First-principles data

2nd intermediate of H₃O⁺-mediated acid hydrolysis of the Si–N bond of SiF₃–N(SiH₃)₂ (cluster model, silicon nitride) in aqueous solution, 4 further explicit waters, etchant at 1 mol/L, associative path; at this point: adduct
functional: B3LYP-D4/C-PCM
internuclear distance of the scissile Si–N bond to the leaving group: 1.993 angstrom
new Si–O bond length: 1.651 angstrom
angle between the newly formed bond and the leaving-group bond: 88 degrees

third transition state in the aqueous cleavage of the Si-N bond of Si(OH)F2-NHSiH3 (a cluster model of silicon nitride) by HF2⁻ with NH4⁺, 3 further explicit waters, etchant at 1 mol/L, its parts already together, associative path; at this point: Si-O forms
functional: B3LYP-D4/C-PCM
internuclear distance of the scissile Si–N bond to the leaving group: 1.952 angstrom
imaginary frequency (absolute value): 89 cm^-1
forming Si–O bond distance: 2.572 angstrom
∠(incoming group···central atom–leaving group): 89 degrees